{"compound": "Ge₂SbGaTe₅", "space_group": "P3m1", "system": "P3m1 chemical order, 30% hetero-pairs", "method": "GGA-PBE", "electronic density of states near the Fermi level (within about 0.4 eV) [states/eV per atom]": 0.348}